{"formula": "clean m-HfO2(001)", "case": "surface O atom (bonded to H and 2 Hf; 0.1 Å above the adsorbate-free surface's top heavy atom) beside reacted H2O2 (split into HO2 (on Hf) and H (on O)), adsorbed at an areal density of 0.95/nm²", "xc": "PBEsol ΔSCF on r²SCAN+rVV10 geometries", "remark": "its lab check passed, but had no case like this; the surface is metastable, as it has a lower form; other products may be lower", "EB(O 1s) (adsorbate-free surface E_vac = 0, calibrated to one experimental line) [eV]": 537.47, "binding energy offset of the oxygen 1s photoemission peak from the substrate's own peak [eV]": 1.29}